Computed values

surface-fluorinated wurtzite ZnO(10-10), θ(F) = 11.9 nm⁻², reaction Zn(C2H5)* + F* + C2H6(g) → Zn(C2H5)2* + HF(g) at a top Zn atom (originally bonded to 4 F and 1 O), 1.34 nm² cell / ωB97M-V//r²SCAN+rVV10 (remark: not checked against measurements; a state may be metastable; the surface is metastable, as it has a lower form) / ligand-uptake reaction energy 1.73 eV
fluorinated β-Ga2O3(010), θ(F) = 11.6 nm⁻², reaction Ga* + F* + Hacac(g) → Ga(acac)* + HF(g) at a top Ga atom (originally bonded to 3 F and 2 O), 1.37 nm² cell / rev-vdW-DF2//r²SCAN+rVV10 (remark: not checked against measurements; the surface is metastable, as it has a lower form) / ligand-uptake reaction energy -0.87 eV
β-ZrF4(100) surface, reaction Zr(NH3)* + NH3(g) → Zr(NH3)2* at a top Zr atom (originally bonded to 6 F), 1.54 nm² cell / RPBE//r²SCAN+rVV10 (remark: not checked against measurements) / ligand-uptake reaction energy -0.32 eV
(110)-oriented ZnF2 surface, reaction Zn* + F* + CH3OH(g) → Zn(OCH3)* + HF(g) at a top Zn atom (originally bonded to 5 F), 1.65 nm² cell / r²SCAN+rVV10 (remark: not checked against measurements) / ligand-uptake reaction energy 0.03 eV
(110)-oriented MgF2 surface, reaction Mg* + F* + SiBr4(g) → MgBr* + SiFBr3(g) at a top Mg atom (originally bonded to 5 F), 1.58 nm² cell / HSE06-D3(BJ)//r²SCAN+rVV10 (remark: not checked against measurements; a state may be metastable) / ligand-uptake reaction energy 0.37 eV
a-HfO2 surface, F surface density 6.7 nm⁻², reaction Hf(C2H5)2* + F* + Zn(C2H5)2(g) → Hf(C2H5)3* + ZnF(C2H5)(g) at a top Hf atom (originally bonded to 5 F and 1 O), 1.19 nm² cell / r²SCAN+rVV10 (remark: not checked against measurements; a state may be metastable; one patch of a glass that a learned potential made; the surface is metastable, as it has a lower form) / ligand-uptake reaction energy 1.56 eV
fluorine-terminated bixbyite-type In2O3(111) with a F surface density of 3.4 nm⁻², reaction In(HCOO)* + F* + HCOOH(g) → In(HCOO)2* + HF(g) at a top In atom (originally bonded to 3 O and 3 F), 1.78 nm² cell / ωB97M-V//r²SCAN+rVV10 (remark: not checked against measurements; a state may be metastable) / ligand-uptake reaction energy -0.06 eV
fluorinated α-Al2O3(0001), with 10.2 F per nm², reaction AlI* + F* + SiI4(g) → AlI2* + SiFI3(g) at a top Al atom (originally bonded to 3 F and 3 O), in a rebuilt form of the surface, 1.37 nm² cell / r²SCAN+rVV10 (remark: not checked against measurements; a state may be metastable; the starting site has a lower form; the surface has many rebuilt forms, and lower ones may exist) / ligand-uptake reaction energy -0.17 eV